DFT results

compound; space group; case; functional; remark; result
Sc4BiS3; I4/mmm; -1% uniaxial deformation along [110]; PBEsol; -; calculated bandgap 0.0 eV
BeTe; F-43m; +2.25% shear strain between [110] and [001]; GFN1-xTB (tight binding); -; "strain energy 2.522 meV per atom; τ 1.678 GPa"
V3Mn4Si; R-3m; -; PET-OMat-S (machine-learned potential); without LO-TO splitting; highest phonon wavenumber at q = 0 (without LO–TO splitting) 350 cm-1
FeRhPdMn; I-4m2; -; PBEsol; -; "length of lattice vector a 3.865 angstrom; c-axis lattice parameter 7.060 angstrom; volumetric mass density 10.08 g cm⁻³; mean nearest-neighbour distance 2.617 angstrom; shortest Pd nearest-neighbour distance 2.617 angstrom; maximum first-shell bond length around palladium 2.733 angstrom"